film of FeCo(110) [Pm-3m] on Ca3SnO(110) [Pm-3m] by r2SCAN+rVV10 → shortest distance across 2.52 Å, interface dipole 2.78 eV
film of MnAl(001) [P4/mmm] on MgMoN2(10-12) [P63/mmc] by r2SCAN+rVV10 → shortest distance across 1.96 Å, interface dipole -0.748 eV
film of Ir3Si(110) [I4/mcm] on ZrGeTe4(010) [Cmc21] by r2SCAN+rVV10 → shortest distance across 2.49 Å, interface dipole 0.655 eV
P63mc BeO(10-10) on Fd-3m Si(100) by r2SCAN+rVV10 → shortest distance across 1.84 Å, interface dipole -1.41 eV
film of C(111) [Fd-3m] on BaAgP(0001) [P63/mmc] by r2SCAN+rVV10 → shortest distance across 2.64 Å
film of MnPt(001) [P4/mmm] on ZnGa2O4(100) [Fd-3m] by r2SCAN+rVV10 → shortest distance across 1.89 Å, interface dipole -1.43 eV
Pm-3m TbMg(100) on Pnma CsPbBr3(010) by r2SCAN+rVV10 → shortest distance across 2.76 Å, interface dipole -2.16 eV
film of ScAl3(100) [Pm-3m] on Ba2ZrO4(001) [I4/mmm] by r2SCAN+rVV10 → shortest distance across 2.18 Å, interface dipole 3.54 eV
P63/mmc NbSe2(0001) on Pca21 ZrO2(110) by r2SCAN+rVV10 → shortest distance across 2.76 Å, interface dipole 0.242 eV
film of HoHg(111) [Pm-3m] on Se(10-10) [P3121] by r2SCAN+rVV10 → shortest distance across 2.76 Å, interface dipole -1.63 eV
film of TiC(100) [Fm-3m] on MgO(100) [Fm-3m] by r2SCAN+rVV10 → shortest distance across 2.25 Å, interface dipole 1.54 eV
film of La(100) [Fm-3m] on BeO(10-10) [P63mc] by r2SCAN+rVV10 → shortest distance across 2.63 Å, interface dipole -0.0663 eV